hydrogenated amorphous silicon carbonitride (SiCN:H) with 21% H (modelled as Si46N32C26H28), one HF molecule, at one cell's bottleneck, in a ring of 10 Si, 4 C and 6 N atoms, centred 2.23 Å from the nearest atom of the undisturbed glass, closest contact H to H 2.03 Å by r2SCAN+rVV10 (remark: not checked against measurements; the glass is a bond-switching model; for the intact gas, which may also react with the glass) -> gas permeation barrier, taken as the maximum insertion energy along the easiest path through the glass with respect to the free gas -0.33 eV, energy barrier for diffusion along the easiest path through the glass (highest point minus lowest-energy site) 0.62 eV, ZPVE contribution to the permeation energy barrier 0.04 eV
a-SiC:H with 42 at.% H (modeled as Si40C44H60), one NH3 molecule, at one supercell's bottleneck, with a closest H–H contact of 1.69 Å and its centre 1.47 Å from the nearest atom of the empty host by r2SCAN on r2SCAN+rVV10 geometries (remark: not checked against measurements; the glass is a bond-switching model; a lower path may be missing) -> gas permeation barrier, taken as the maximum insertion energy along the easiest path through the glass with respect to the free gas 1.13 eV, energy barrier for diffusion along the easiest path through the glass (highest point minus lowest-energy site) 1.27 eV
borosilicate glass with four B to 15 Si (modelled as Si30B8O72), one H2 molecule, at one cell's bottleneck, in a ring of 6 Si, 2 B and 8 O atoms, centred 2.05 Å from the nearest atom of the undisturbed glass, closest contact H to O 2.11 Å by r2SCAN+rVV10 (remark: not checked against measurements; the glass is a bond-switching model) -> gas permeation barrier, taken as the maximum insertion energy along the easiest path through the glass with respect to the free gas 0.41 eV, energy barrier for diffusion along the easiest path through the glass (highest point minus lowest-energy site) 0.52 eV, ZPVE contribution to the permeation energy barrier 0.11 eV
a-SiOC (9 at.% C, H-free, Si42C10O64 supercell), one triplet O2 molecule, single-cell bottleneck, ring: 9 Si + 9 O, centre to nearest atom of unperturbed glass: 2.45 Å, shortest contact: O–O 2.53 Å by r2SCAN+rVV10 (remark: not checked against measurements; the glass is a bond-switching model; the search can miss sites where the gas takes an electron or reacts) -> gas permeation barrier, taken as the maximum insertion energy along the easiest path through the glass with respect to the free gas 0.09 eV, energy barrier for diffusion along the easiest path through the glass (highest point minus lowest-energy site) 0.38 eV, ZPVE contribution to the permeation energy barrier 0.04 eV
hydrogenated amorphous silicon (a-Si:H) containing 10% hydrogen (H12Si108 supercell), one Ar atom by r2SCAN on r2SCAN+rVV10 geometries (remark: not checked against measurements; a learned potential made the glass) -> overall permeation barrier along the optimal minimum-energy path (MEP) through the glass, referenced to the isolated gas species (5-cell median) 4.42 eV, median E_a for diffusion (highest transition state on the easiest route through the glass vs. the most stable site, n = 5 cells) 4.42 eV
a-SiCN:H with 39 at.% H (modeled as Si36N22C28H54), one Xe atom by rev-vdW-DF2 on r2SCAN+rVV10 geometries (remark: not checked against measurements; the glass is a bond-switching model) -> overall permeation barrier along the optimal minimum-energy path (MEP) through the glass, referenced to the isolated gas species (5-cell median) 1.55 eV, median E_a for diffusion (highest transition state on the easiest route through the glass vs. the most stable site, n = 5 cells) 1.41 eV
a-Nb2O5, one Ar atom, at the bottleneck of one simulation cell, within a ring of 6 Nb and 6 O, centered 1.82 Å from the nearest atom of the unperturbed glass, shortest contact Ar···O 2.63 Å by PBE0-D3(BJ) on r2SCAN+rVV10 geometries (remark: not checked against measurements; a learned potential made the glass; bonds of the glass change; the top is approximate, as no saddle converged) -> gas permeation barrier, taken as the maximum insertion energy along the easiest path through the glass with respect to the free gas 1.90 eV, energy barrier for diffusion along the easiest path through the glass (highest point minus lowest-energy site) 1.71 eV
densified amorphous SiO2, one HF molecule, at one cell's bottleneck, in a ring of 10 Si and 10 O atoms, centred 1.87 Å from the nearest atom of the undisturbed glass, closest contact H to O 1.58 Å by PBE0-D3(BJ) on r2SCAN+rVV10 geometries (remark: not checked against measurements; the glass is a bond-switching model) -> gas permeation barrier, taken as the maximum insertion energy along the easiest path through the glass with respect to the free gas 0.83 eV, energy barrier for diffusion along the easiest path through the glass (highest point minus lowest-energy site) 1.24 eV
a-InGaZnO4, one H2 molecule, at the bottleneck of one simulation cell, in a ring of 2 Ga, 1 In, 2 Zn and 5 O atoms, centered 1.55 Å from the nearest atom of the unperturbed glass, shortest contact H–O 1.86 Å by r2SCAN+rVV10 (remark: not checked against measurements; a learned potential made the glass; bonds of the glass change; for the intact gas, which may also react with the glass) -> gas permeation barrier, taken as the maximum insertion energy along the easiest path through the glass with respect to the free gas 1.74 eV, ZPVE contribution to the permeation energy barrier 0.17 eV
fluorosilicate glass (SiOF) with 7% F (modelled as Si36F8O68), one HCl molecule, at one cell's bottleneck, in a ring of 8 Si and 8 O atoms, centred 2.35 Å from the nearest atom of the undisturbed glass, closest contact H to O 1.61 Å by r2SCAN on r2SCAN+rVV10 geometries (remark: not checked against measurements; the glass is a bond-switching model) -> gas permeation barrier, taken as the maximum insertion energy along the easiest path through the glass with respect to the free gas 0.69 eV, energy barrier for diffusion along the easiest path through the glass (highest point minus lowest-energy site) 0.91 eV
organosilicate glass (SiCOH) with one methyl group to each Si (modelled as Si22C22O33H66), one Xe atom, at one cell's bottleneck, centred 1.53 Å from the nearest atom of the undisturbed glass, closest contact Xe to H 2.87 Å by rev-vdW-DF2 on r2SCAN+rVV10 geometries (remark: not checked against measurements; the glass is a bond-switching model; what the saddle joins is unconfirmed; one of the path's saddles is unconfirmed, so the barrier may be too low; a lower path may be missing; the top is approximate, as no saddle converged) -> gas permeation barrier, taken as the maximum insertion energy along the easiest path through the glass with respect to the free gas 0.49 eV, energy barrier for diffusion along the easiest path through the glass (highest point minus lowest-energy site) 0.56 eV
a-Si4O5N2, one triplet O2 molecule, at one cell's bottleneck, in a ring of 7 Si, 2 N and 5 O atoms, centred 2.02 Å from the nearest atom of the undisturbed glass, closest contact O to N 2.32 Å by rev-vdW-DF2 on r2SCAN+rVV10 geometries (remark: not checked against measurements; a learned potential made the glass; the search can miss sites where the gas takes an electron or reacts) -> gas permeation barrier, taken as the maximum insertion energy along the easiest path through the glass with respect to the free gas 2.19 eV, energy barrier for diffusion along the easiest path through the glass (highest point minus lowest-energy site) 2.32 eV
porous OSG low-k dielectric (SiCOH) with Si:CH3 = 3:2 (represented by Si27C18O45H54), one Ne atom by r2SCAN on r2SCAN+rVV10 geometries (remark: not checked against measurements; the glass is a bond-switching model; in some cells what the saddle joins is unconfirmed, or a lower path may be missing, or the top is approximate, as no saddle converged) -> overall permeation barrier along the optimal minimum-energy path (MEP) through the glass, referenced to the isolated gas species (5-cell median) -0.02 eV, median E_a for diffusion (highest transition state on the easiest route through the glass vs. the most stable site, n = 5 cells) 0.03 eV
a-TiO2, one H2O molecule, at the bottleneck of one simulation cell, within a ring of 5 Ti and 5 O, centered 1.4 Å from the nearest atom of the unperturbed glass, shortest contact H···O 1.41 Å by r2SCAN on r2SCAN+rVV10 geometries (remark: not checked against measurements; a learned potential made the glass; bonds of the glass change; for the intact gas, which may also react with the glass) -> gas permeation barrier, taken as the maximum insertion energy along the easiest path through the glass with respect to the free gas 1.08 eV, energy barrier for diffusion along the easiest path through the glass (highest point minus lowest-energy site) 1.59 eV
SiN:H (amorphous, H content 20 at.%, model Si44N62H26), one CO molecule by r2SCAN+rVV10 (remark: not checked against measurements; the glass is a bond-switching model; for the intact gas, which may also react with the glass; in some cells what the saddle joins is unconfirmed, or the gas reacts beyond the saddle) -> overall permeation barrier along the optimal minimum-energy path (MEP) through the glass, referenced to the isolated gas species (5-cell median) 2.59 eV, median ZPE-corrected permeation barrier over 5 cells, from the free gas to the highest point of the easiest path through the amorphous network 2.65 eV, median E_a for diffusion (highest transition state on the easiest route through the glass vs. the most stable site, n = 5 cells) 2.27 eV, activation energy for diffusion with ZPE correction (peak of the most favourable route through the glass, measured from the lowest-energy site, median across 5 cells) 2.29 eV
amorphous SiOCN with 11% H (modelled as Si40O40N18C10H14), one NH3 molecule, at one cell's bottleneck, in a ring of 7 Si, 2 N and 5 O atoms, centred 1.31 Å from the nearest atom of the undisturbed glass, closest contact H to O 1.53 Å by PBE0-D3(BJ) on r2SCAN+rVV10 geometries (remark: not checked against measurements; the glass is a bond-switching model) -> gas permeation barrier, taken as the maximum insertion energy along the easiest path through the glass with respect to the free gas 0.99 eV, energy barrier for diffusion along the easiest path through the glass (highest point minus lowest-energy site) 1.81 eV
amorphous SiBCN with 8% H (modelled as Si28B24N54C8H10), one H2 molecule, at one cell's bottleneck, in a ring of 4 Si, 3 B and 7 N atoms, centred 1.89 Å from the nearest atom of the undisturbed glass, closest contact H to N 1.93 Å by PBE0-D3(BJ) on r2SCAN+rVV10 geometries (remark: not checked against measurements; the glass is a bond-switching model; for the intact gas, which may also react with the glass) -> gas permeation barrier, taken as the maximum insertion energy along the easiest path through the glass with respect to the free gas 1.14 eV, energy barrier for diffusion along the easiest path through the glass (highest point minus lowest-energy site) 1.34 eV
organosilicate glass (SiCOH) with one methyl group to three Si (modelled as Si30C10O55H30), one He atom, at one cell's bottleneck, centred 1.97 Å from the nearest atom of the undisturbed glass, closest contact He to H 2.14 Å by r2SCAN on r2SCAN+rVV10 geometries (remark: not checked against measurements; the glass is a bond-switching model; what the saddle joins is unconfirmed; the top is approximate, as no saddle converged) -> gas permeation barrier, taken as the maximum insertion energy along the easiest path through the glass with respect to the free gas 0.15 eV, energy barrier for diffusion along the easiest path through the glass (highest point minus lowest-energy site) 0.15 eV
a-Ga2O3, one H2O molecule by r2SCAN on r2SCAN+rVV10 geometries (remark: not checked against measurements; a learned potential made the glass; for the intact gas, which may also react with the glass; may be too low, as a cell with no path isn't counted; in some cells the gas reacts beyond the saddle, or one of the path's saddles is unconfirmed, so the barrier may be too low) -> barrier to permeation (highest point of the easiest path through the glass, relative to the free gas, median from one cell) 2.39 eV
a-Al2SiO5, one triplet O2 molecule, one simulation cell's bottleneck, Al4Si2O6 ring, centered 1.77 Å from the closest atom of the pristine glass, closest contact O···O = 2.41 Å by PBE0-D3(BJ) on r2SCAN+rVV10 geometries (remark: not checked against measurements; a learned potential made the glass; the search can miss sites where the gas takes an electron or reacts) -> gas permeation barrier, taken as the maximum insertion energy along the easiest path through the glass with respect to the free gas 1.85 eV, energy barrier for diffusion along the easiest path through the glass (highest point minus lowest-energy site) 1.59 eV
amorphous MgSiO3, one H2 molecule by rev-vdW-DF2 on r2SCAN+rVV10 geometries (remark: not checked against measurements; a learned potential made the glass; in some cells counted from a lower form of the glass, or a lower path may be missing) -> overall permeation barrier along the optimal minimum-energy path (MEP) through the glass, referenced to the isolated gas species (5-cell median) 1.36 eV, median E_a for diffusion (highest transition state on the easiest route through the glass vs. the most stable site, n = 5 cells) 1.42 eV
amorphous SiO2 network averaging 1/6 OH group per Si atom (model stoichiometry Si36O75H6), one He atom, bottleneck of one cell, ring atoms: 7 Si and 7 O, center to nearest atom of unperturbed glass: 1.98 Å, shortest contact: 2.07 Å for He–H by r2SCAN+rVV10 (remark: not checked against measurements; the glass is a bond-switching model) -> gas permeation barrier, taken as the maximum insertion energy along the easiest path through the glass with respect to the free gas 0.28 eV, energy barrier for diffusion along the easiest path through the glass (highest point minus lowest-energy site) 0.32 eV, ZPVE contribution to the permeation energy barrier 0.05 eV
P-doped silica glass (PSG, atomic P/Si = 1/8, Si32P4O74 supercell), one HF molecule, at the migration bottleneck of one glass model, inside a ring with 7 Si, 2 P and 9 O members, centred 2.3 Å from the nearest atom before gas insertion, tightest contact 1.70 Å from guest H to host O by r2SCAN+rVV10 (remark: not checked against measurements; the glass is a bond-switching model) -> gas permeation barrier, taken as the maximum insertion energy along the easiest path through the glass with respect to the free gas -0.12 eV, energy barrier for diffusion along the easiest path through the glass (highest point minus lowest-energy site) 0.62 eV, ZPVE contribution to the permeation energy barrier 0.08 eV
organosilicate glass (SiCOH) with 25% of the bridging O atoms replaced by CH2 (Si32C16O48H32 supercell), one CH4 molecule, at the bottleneck of one cell, ring of 10 Si, 3 C and 7 O atoms, centered 1.65 Å from the nearest atom of the unperturbed glass, shortest contact H–H 1.86 Å by r2SCAN on r2SCAN+rVV10 geometries (remark: not checked against measurements; the glass is a bond-switching model) -> gas permeation barrier, taken as the maximum insertion energy along the easiest path through the glass with respect to the free gas 1.57 eV, energy barrier for diffusion along the easiest path through the glass (highest point minus lowest-energy site) 1.68 eV
C96H54 model of a-C:H at 36 at% H, one CO molecule, one cell's permeation bottleneck, inside a ring of 23 C, center 1.57 Å from the nearest original glass atom position, tightest contact 2.06 Å from O to H by rev-vdW-DF2 on r2SCAN+rVV10 geometries (remark: not checked against measurements; the glass is a bond-switching model; for the intact gas, which may also react with the glass) -> gas permeation barrier, taken as the maximum insertion energy along the easiest path through the glass with respect to the free gas 1.71 eV, energy barrier for diffusion along the easiest path through the glass (highest point minus lowest-energy site) 1.54 eV
a-Ta2O5, one N2 molecule by PBE0-D3(BJ) on r2SCAN+rVV10 geometries (remark: not checked against measurements; a learned potential made the glass; in some cells a lower path may be missing, or what the saddle joins is unconfirmed, or the top is approximate, as no saddle converged) -> overall permeation barrier along the optimal minimum-energy path (MEP) through the glass, referenced to the isolated gas species (5-cell median) 2.90 eV, median E_a for diffusion (highest transition state on the easiest route through the glass vs. the most stable site, n = 5 cells) 2.56 eV
borophosphosilicate glass with three B and two P to 14 Si (modelled as Si28B6P4O75), one CO2 molecule, at one cell's bottleneck, in a ring of 5 Si, 3 B, 1 P and 9 O atoms, centred 1.69 Å from the nearest atom of the undisturbed glass, closest contact C to O 2.37 Å by r2SCAN on r2SCAN+rVV10 geometries (remark: not checked against measurements; the glass is a bond-switching model) -> gas permeation barrier, taken as the maximum insertion energy along the easiest path through the glass with respect to the free gas 1.61 eV, energy barrier for diffusion along the easiest path through the glass (highest point minus lowest-energy site) 1.75 eV
a-HfSiO4, one Kr atom by r2SCAN+rVV10 (remark: not checked against measurements; a learned potential made the glass; in some cells the top is approximate, as no saddle converged) -> overall permeation barrier along the optimal minimum-energy path (MEP) through the glass, referenced to the isolated gas species (5-cell median) 2.66 eV, median ZPE-corrected permeation barrier over 5 cells, from the free gas to the highest point of the easiest path through the amorphous network 2.68 eV, median E_a for diffusion (highest transition state on the easiest route through the glass vs. the most stable site, n = 5 cells) 2.44 eV, activation energy for diffusion with ZPE correction (peak of the most favourable route through the glass, measured from the lowest-energy site, median across 5 cells) 2.44 eV
a-Al3O3N, one Ar atom by r2SCAN+rVV10 (remark: not checked against measurements; a learned potential made the glass; in some cells one of the path's saddles is unconfirmed, so the barrier may be too low, or a lower path may be missing) -> overall permeation barrier along the optimal minimum-energy path (MEP) through the glass, referenced to the isolated gas species (5-cell median) 5.53 eV, median ZPE-corrected permeation barrier over 5 cells, from the free gas to the highest point of the easiest path through the amorphous network 5.56 eV, median E_a for diffusion (highest transition state on the easiest route through the glass vs. the most stable site, n = 5 cells) 3.45 eV, activation energy for diffusion with ZPE correction (peak of the most favourable route through the glass, measured from the lowest-energy site, median across 5 cells) 3.45 eV
a-ZrO2, one He atom, at the bottleneck of one simulation cell, within a ring of 4 Zr and 4 O, centered 1.55 Å from the nearest atom of the unperturbed glass, shortest contact He···O 2.03 Å by PBE0-D3(BJ) on r2SCAN+rVV10 geometries (remark: not checked against measurements; a learned potential made the glass; bonds of the glass change) -> gas permeation barrier, taken as the maximum insertion energy along the easiest path through the glass with respect to the free gas 1.64 eV, energy barrier for diffusion along the easiest path through the glass (highest point minus lowest-energy site) 1.29 eV